First-principles data

2H-WSe2 (P63/mmc) with Nb on 4.17% of the W sites (6.7×10²⁰ cm⁻³) (bulk layered crystal, periodic array of neutral dopants, at the undoped r2SCAN+rVV10 lattice, no spin-orbit coupling) was studied in HSE06 on r2SCAN+rVV10 geometries (remark: not checked against measurements), where its shift of the valence band edge on doping (aligned at the host's cores) equals 0.107 eV, its spectral weight kept by the valence band edge equals 97 %, its share of the valence band edge on Nb equals 4.0 %, its shift of the conduction band edge on doping (aligned at the host's cores) equals 0.035 eV, its spectral weight kept by the conduction band edge equals 99 % and its share of the conduction band edge on Nb equals 0.8 %. the isolated neutral Sr–Hf diatomic system (lowest state found, referenced to the free atoms) was studied in scalar-relativistic MP2 (remark: not checked against measurements), where its interaction energy (0.45 Å apart) equals 4483.3 eV, its interaction energy (0.5 Å apart) equals 3205.2 eV, its interaction energy (0.6 Å apart) equals 1671.3 eV, its interaction energy (0.7 Å apart) equals 941.5 eV, its interaction energy (0.8 Å apart) equals 565.1 eV and its interaction energy (0.9 Å apart) equals 350.5 eV. An O atom (neighbours Zn at 1.84 Å (which has 3 O), Zn at 1.94 Å (4 O), Zn at 1.95 Å (4 O); 2.95 Å from the defect) at an O vacancy (charge +1; the missing O was bonded to 1 Ga and 3 Zn; nearest metals Ga at 1.7 Å, Zn at 1.7 Å, Zn at 2.2 Å, Zn at 2.6 Å and Zn at 2.9 Å) in amorphous In-Ga-Zn oxide (In:Ga:Zn = 1:1:4) was studied in r2SCAN (remark: not checked against measurements; a learned potential made the glass; this form is never the stable one in HSE06), where its isotropic ¹⁷O hyperfine coupling equals -20.8 MHz, its principal ¹⁷O hyperfine value (smallest in size) equals -6.2 MHz, its principal ¹⁷O hyperfine value (middle in size) equals -6.5 MHz and its principal ¹⁷O hyperfine value (largest in size) equals -49.6 MHz. Within B3LYP-D4/C-PCM, the transition state in the aqueous cleavage of the Ge-S bond of GeH2(OH)-SGeH3 (a cluster model of GeS2) by acid hydrolysis with H3O⁺ (3 further explicit waters, etchant at 1 mol/L, direct path with no adduct; at this point: Ge-O forms, Ge-S breaks and 2 H transfers) is found to have a Ge-S distance (bond to the leaving group) of 2.482 Å, a magnitude of the imaginary frequency of 912 cm-1, a Ge-O distance (forming bond) of 2.208 Å and an angle between the forming bond and the bond to the leaving group of 177 degrees. Within PBE0-D3(BJ)//ωB97X-D3(BJ), the gas-phase ion-pair formation e⁻ + InCl2(Me-amd) → InCl2⁻ + Me-amd⁺ (rearranged) + e⁻ (Me-amd: N,N'-dimethylacetamidinato) (remark: not checked against measurements) is found to have a thermochemical threshold energy at 0 K of 8.34 eV. Tetrakis(dimethylamido)hafnium adsorbed on amorphous Si3N4 with 4.3 NH2 and 4.3 NH per nm² (1.16 nm² cell, gas at 10 Pa) was studied in transition-state theory on ωB97M-V//r2SCAN+rVV10 (remark: not checked against measurements; one patch of a glass that a learned potential made; the adsorbed molecule has a nearly broken bond; the slab has a lower form), where its log10 of the equilibrium fractional coverage by the intact molecule, ignoring reactions (250 °C) equals -6.9. Within HSE06-D3(BJ)//r2SCAN+rVV10, the reaction OH* + EtOH → OEt* + H2O (EtOH = ethanol) on OH-terminated a-MoO3 (4.1 OH/nm²) as a model for molybdenum native oxide (cell footprint 1.46 nm²) (remark: r2SCAN+rVV10 missed its lab check on barriers; one patch of a glass that a learned potential made) is found to have an activation barrier (from the adsorbed state) of 0.91 eV and a transition-state energy (relative to the separated reactants) of -0.15 eV. the gas-phase dissociative electron attachment e⁻ + Zn(OEt) → Zn + OEt⁻ was studied in r2SCAN-D4//ωB97X-D3(BJ) (remark: not checked against measurements), where its thermochemical threshold energy at 0 K equals -0.27 eV. Within r2SCAN ΔSCF on r2SCAN+rVV10 geometries, a Si atom (bonded to N and 3 C; one of 2 alike) of intact adsorbed SiMe3(NHSiMe3) on hydroxylated monoclinic HfO2(-111), with 2.3 terminal OH and 2.3 bridging OH per nm² (coverage 0.76 per nm²) (remark: not checked against measurements) is found to have a core-level Si 2p3/2 binding-energy shift (relative to Si bonded to N and 3 C in gaseous SiMe3(NHSiMe3)) of -0.05 eV, an initial-state part of the Si 2p3/2 shift (relative to Si bonded to N and 3 C in gaseous SiMe3(NHSiMe3)) of 1.03 eV and a final-state (screening) part of the Si 2p3/2 shift (relative to Si bonded to N and 3 C in gaseous SiMe3(NHSiMe3)) of -1.08 eV. The ligand transfer O* + SF4 → O-SF3* + F*, which hands F to a top Si atom (originally bonded to 4 O) on amorphous SiO2 with 1.4 free OH per nm² (simulation cell with a 1.45 nm² cross-section parallel to the surface) was studied in ωB97M-V//r2SCAN+rVV10 (remark: not checked against measurements; one patch of a glass that a learned potential made; other bonds change too; the site is in a strained three-membered ring; the surface is metastable, as it has a lower form), where its reverse barrier equals 1.75 eV. An O atom (bonded to 1 In, 1 Ga and 1 Zn at 1.83 to 2.17 Å) in amorphous InGaZnO4 (a-InGaZnO4) (quenched structure 1, no defects) was studied in LAK on r2SCAN geometries (remark: such values missed their lab check; a learned potential made the glass), where its quadrupole coupling C_Q of ¹⁷O equals 5.25 MHz. pyrrolidine adsorbed on hydroxylated α-Al2O3(0001), with 15.3 bridging OH per nm² (coverage 0.73 per nm², intact) was studied in ωB97M-V//r2SCAN+rVV10 (remark: not checked against measurements), where its adsorption energy (negative if bound) equals -0.70 eV. Interstitial N in Ru [P63/mmc] (under 1 bar each of NH3 and H2, if no compound forms) was studied in RPBE on rescaled r2SCAN geometries (remark: the same calculation in r2SCAN missed its lab check on heats of solution), where its log10 of the solubility in N atoms per host atom (100 °C) equals -34.1, its log10 of the solubility in N atoms per host atom (400 °C) equals -18.3 and its log10 of the solubility in N atoms per host atom (800 °C) equals -10.8. the gas-phase dissociation ZrCl3(NEt2)⁻ → ZrCl2(NEt2)⁻ + Cl was studied in ωB97M-V//ωB97X-D3(BJ) (remark: not checked against measurements), where its dissociation energy at 0 K equals 5.32 eV. Within HSE06, interstitial S inside the layer in free-standing monolayer MoS2 (2H) under 4% biaxial tension (remark: the same atoms are lower as another defect; such sites, shapes and spins missed their lab check) is found to have a net spin moment (charge +1) of 1 μB and a net spin moment (charge 0) of 0.0 μB. Within LAK on r2SCAN geometries, an O atom (bonded to 2 In and 2 Zn; 3.98 Å from the defect) at an O vacancy holding two H (charge +2; as one H on metal and a hydroxyl; the missing O was bonded to 2 In and 2 Zn; nearest metals In at 2.0 Å, Zn at 2.1 Å, In at 2.7 Å, Zn at 3.3 Å and Zn at 3.4 Å) in amorphous In-Zn oxide (In:Zn = 2:1) (remark: such values missed their lab check; a learned potential made the glass) is found to have a quadrupole coupling C_Q of ¹⁷O of 1.84 MHz. Within LAK on r2SCAN geometries, an O atom (bonded to 2 In and 2 Zn; 2.80 Å from the defect) at interstitial H (charge -1; as H on metal; nearest metals In at 1.8 Å, In at 2.0 Å, In at 2.9 Å, In at 2.9 Å and In at 3.0 Å) in amorphous indium zinc oxide with an atomic In:Zn ratio of 1:1 (remark: such values missed their lab check; a learned potential made the glass; usually not the lowest form at this charge) is found to have a quadrupole coupling C_Q of ¹⁷O of -1.29 MHz. An O atom (bonded to 3 In at 2.05 to 2.17 Å) in amorphous multicomponent oxide with In, Ga and Zn cations in a mole ratio of 2:1:1 (quenched structure 2, no defects) was studied in LAK on r2SCAN geometries (remark: such values missed their lab check; a learned potential made the glass), where its quadrupole coupling C_Q of ¹⁷O equals -1.99 MHz. Within rev-vdW-DF2//r2SCAN+rVV10, H2 adsorbed on a full inhibitor layer of hexafluoroacetylacetone (enol) (bound by Hhfac → C5HO2F6* + ½ H2; 2.6 per nm²) on bare (110) face of molybdenum (cell footprint 1.54 nm²) (remark: r2SCAN+rVV10 missed its lab check on layers' densities and losses) is found to have a molecular adsorption energy (negative if bound) of -0.35 eV. SiHF adsorbed on Si-terminated NbSi2(10-12) was studied in r2SCAN+rVV10//rev-vdW-DF2 (remark: the same calculation in rev-vdW-DF2 missed its lab check; the surface itself rearranges), where its formation energy (against HF(g), SiH4(g) and H2(g)) equals -2.01 eV. Within PBEsol, polar orthorhombic (Pca21) HfO2 with Al on 12.5% of the cation sites, Si on 6.25% of the cation sites and compensating vacancies on 3.12% of the O sites (stress-free, one quasi-random Hf26Al4Si2O62 cell, single domain, axis 1 the long one and 3 along the polarization as counted from fluorite) (remark: not checked against measurements) is found to have a piezoelectric constant e33 of -1.48 C/m², a piezoelectric constant e31 of -0.84 C/m², a piezoelectric constant e32 of -1.40 C/m², a piezoelectric constant e15 of -0.21 C/m² and a piezoelectric constant e24 of 1.01 C/m². the reaction SnCl2Br(g) + e⁻ → SnCl2⁻(g) + Br(g) was studied in CCSD(T)//ωB97X-D3(BJ) (remark: not checked against measurements), where its thermochemical threshold energy at 0 K equals -0.32 eV. Within transition-state theory on r2SCAN+rVV10, (cyclopentadienyl)tris(dimethylamido)hafnium adsorbed on amorphous WO3 with 4.1 OH per nm² (a model of tungsten's native oxide) (1.46 nm² cell) (remark: not checked against measurements; one patch of a glass that a learned potential made) is found to have a Arrhenius activation energy of molecular desorption (250 °C) of 1.63 eV, a log10 of the prefactor of molecular desorption in s⁻¹ (250 °C) of 21.6, a log10 of the rate constant of molecular desorption in s⁻¹ (150 °C) of 2.1, a log10 of the rate constant of molecular desorption in s⁻¹ (250 °C) of 5.8, a log10 of the rate constant of molecular desorption in s⁻¹ (350 °C) of 8.3 and a log10 of the rate constant of molecular desorption in s⁻¹ (450 °C) of 10.1. Within HSE06-D3//r2SCAN+rVV10, AlMe2Cl adsorbed on fluorinated monoclinic ZrO2(001), with 7.5 bridging F per nm² (coverage 0.93 per nm², intact) (remark: not checked against measurements; counts from the monomer, though the vapour can be largely dimers) is found to have an adsorption energy (negative if bound) of -2.15 eV.